DFT results

compound; space group; case; functional; remark; result
TiSi5C6; P3m1, trigonal; -; PBEsol; -; "stiffness matrix element C33 454.2 GPa; stiffness matrix element C44 54.68 GPa; VRH Poisson's ratio 0.280; longitudinal sound velocity v_l (polycrystalline) 10.28 km s⁻¹; transverse wave speed c_T in a polycrystalline solid 5.680 km s⁻¹; elastic-constant Debye temperature T_D 853.3 K"
Cd3SrO4; Pm-3m, cubic; -; HSE06; -; lowest zone-centre optic mode frequency (negative when imaginary) 96.96 cm⁻¹
K4GaBr5; I4; -; HSE06; -; theoretical band gap 4.33 eV
RuIn3; P42/mnm; -; r²SCAN; -; atomic volume 22.5 A^3/atom
In5As4Sb; R3m, rhombohedral; -; r²SCAN; -; "cell parameter a 4.384 angstrom; cell length c 53.73 angstrom; density 5.544 g/cc; average nearest-neighbor distance ⟨d_NN⟩ 2.660 angstrom; shortest In–neighbor distance in the first coordination shell 2.635 angstrom; maximum first-shell bond length around indium 2.832 angstrom"
ZrHf2CN2; I4mm, tetragonal; -; PBEsol; -; atomic volume 11.8 A^3/atom
Al4Ta2Hf; I4/mmm, tetragonal; -; r2SCAN+SOC; doubtful: the average over energy may be far from the value at the Fermi level itself, and can even change the other way; average DOS within approximately ±0.2 eV of the Fermi level 0.258 states/eV per atom
Bi3AuCo; P21/m, monoclinic; -; PET-OMat-S (machine-learned potential); -; lowest zone-centre optic mode frequency (negative when imaginary) 29.06 cm⁻¹
Sr2OsH6; Fm-3m; -; PBEsol; -; atomic volume 12.0 A^3/atom
AuNbHf2; P4/mmm, tetragonal; -; PET-MAD-S 1.6 (machine-learned potential); -; lowest zone-centre optic mode frequency (negative when imaginary) 93.66 cm⁻¹
BaKSF; P4/nmm, tetragonal; -; r²SCAN; -; formation energy from the elements -2.54 eV per atom
B33 TiNi; -; -1.5% biaxial strain in the (001) plane, other dimensions held; WC; -; "average DOS within approximately ±0.2 eV of the Fermi level 0.670 states/eV per atom; Fermi-surface average of v_F 2.150 10⁵ m/s"